DFT results

At the r2SCAN+D3(BJ)-ATM level, the (001) face of orthorhombic ZrKF5 in Immm, orthorhombic (film 9.1 angstroms in thickness) shows a surface energy γ of 0.21 J/m2. According to HSE, Ag2HgSnS2Te2 in C2 has a calculated width of the largest electronic gap close to E_F of 0.617 eV and a calculated E_LUMO − E_HOMO of 0.617 eV.